Computed values

Task: estimate the TM result for a nitrogen substitutional on oxygen in BaAuO2 in No. 194 (on 1 of 16 sublattice sites).
Answer: substitutional energy 3.76 eV